Computed values

| Crystal | Space group | Method | Result |
|---|---|---|---|
| stannite-type Cu₂ZnGeTe₄ | - | r2SCAN+rVV10 | Cu RMS displacement per axis at 298 K 0.126 angstrom; Zn RMS displacement per axis at 298 K 0.122 angstrom; Ge RMS displacement per axis at 298 K 0.100 angstrom; Te RMS displacement per axis at 298 K 0.103 angstrom |
| Nd₃BeCrS₇ | P6₃ | r²SCAN | Nd RMS displacement per axis at 298 K 0.090 angstrom; Be RMS displacement per axis at 298 K 0.099 angstrom; Cr RMS displacement per axis at 298 K 0.077 angstrom; S RMS displacement per axis at 298 K 0.089 angstrom |
| BaSrLaBiO₆ | Pc | r²SCAN | Ba RMS displacement per axis at 298 K 0.094 angstrom; Sr RMS displacement per axis at 298 K 0.081 angstrom; La RMS displacement per axis at 298 K 0.086 angstrom; Bi RMS displacement per axis at 298 K 0.064 angstrom; O RMS displacement per axis at 298 K 0.107 angstrom |
| Np(PO₄)F | P2₁/c | r²SCAN | Np RMS displacement per axis at 298 K 0.065 angstrom; P RMS displacement per axis at 298 K 0.070 angstrom; O RMS displacement per axis at 298 K 0.102 angstrom; F RMS displacement per axis at 298 K 0.129 angstrom |
| AgMg₂GaSe₄ | I4̄2m | r2SCAN+rVV10 | Ag RMS displacement per axis at 298 K 0.172 angstrom; Mg RMS displacement per axis at 298 K 0.128 angstrom; Ga RMS displacement per axis at 298 K 0.112 angstrom; Se RMS displacement per axis at 298 K 0.119 angstrom |
| CsP₄N₇ | Pnma | r²SCAN | Cs RMS displacement per axis at 298 K 0.085 angstrom; P RMS displacement per axis at 298 K 0.052 angstrom; N RMS displacement per axis at 298 K 0.071 angstrom |
| AmOBr | P4/nmm | r2SCAN+rVV10 | Am RMS displacement per axis at 298 K 0.091 angstrom; O RMS displacement per axis at 298 K 0.097 angstrom; Br RMS displacement per axis at 298 K 0.114 angstrom |
| Rb6O2Se | P31m | r2SCAN+rVV10 | Rb RMS displacement per axis at 298 K 0.173 angstrom; O RMS displacement per axis at 298 K 0.175 angstrom; Se RMS displacement per axis at 298 K 0.157 angstrom |
| CsNiBr₃ | P6₃/mmc | r2SCAN+U+rVV10 | Cs RMS displacement per axis at 298 K 0.162 angstrom; Ni RMS displacement per axis at 298 K 0.123 angstrom; Br RMS displacement per axis at 298 K 0.134 angstrom |
| BaMg5Bi4 | P-3m1 | r2SCAN+rVV10 | Ba RMS displacement per axis at 298 K 0.113 angstrom; Mg RMS displacement per axis at 298 K 0.137 angstrom; Bi RMS displacement per axis at 298 K 0.116 angstrom |
| Ca₅ZnO₆ | C2/m | r²SCAN | Ca RMS displacement per axis at 298 K 0.073 angstrom; Zn RMS displacement per axis at 298 K 0.151 angstrom; O RMS displacement per axis at 298 K 0.089 angstrom |
| PrOBr | P4/nmm | r2SCAN+rVV10 | Pr RMS displacement per axis at 298 K 0.078 angstrom; O RMS displacement per axis at 298 K 0.085 angstrom; Br RMS displacement per axis at 298 K 0.103 angstrom |
| Sr₂GdO₄ | Pbam | r²SCAN | Sr RMS displacement per axis at 298 K 0.081 angstrom; Gd RMS displacement per axis at 298 K 0.070 angstrom; O RMS displacement per axis at 298 K 0.091 angstrom |
| ordered CuGa₀.₅Al₀.₅Te₂ | I4̄2m | r2SCAN+rVV10 | Cu RMS displacement per axis at 298 K 0.125 angstrom; Ga RMS displacement per axis at 298 K 0.107 angstrom; Al RMS displacement per axis at 298 K 0.106 angstrom; Te RMS displacement per axis at 298 K 0.101 angstrom |
| Cs₂ZrF₆ | P3̄m1 | r²SCAN | Cs RMS displacement per axis at 298 K 0.144 angstrom; Zr RMS displacement per axis at 298 K 0.119 angstrom; F RMS displacement per axis at 298 K 0.173 angstrom |
| C14 Laves phase ThTc₂ | - | r²SCAN | Th RMS displacement per axis at 298 K 0.095 angstrom; Tc RMS displacement per axis at 298 K 0.096 angstrom |